First-principles data

Within r²SCAN+rVV10, a 4-atom Cu cluster on bare hexagonal La2O3(0001) (most stable three-dimensional or standing geometry) is found to have a d_min(Cu-Cu) in the cluster of 2.23 Å, a distance to the nearest surface O atom of 1.87 Å, an overall charge state of the cluster from Bader charge analysis of -0.05 e, a μ_spin(cluster), Hirshfeld of 0.0 Bohr magnetons and a binding energy of the cluster to the surface, relative to the free cluster in the same frozen geometry (positive if bound) of 3.38 eV.